Simulation summary

| compound | space group | system | method | remark | highest phonon wavenumber at q = 0 (without LO–TO splitting) [cm^-1] |
|---|---|---|---|---|---|
| TiAu2 | I4/mmm | +0.8% uniaxial strain along [100] | PBEsol | without LO-TO splitting | 228 |
| GaAlB2N4 | R3m | -0.5% biaxial strain in the (0001) plane | r2SCAN | without LO-TO splitting | 1165 |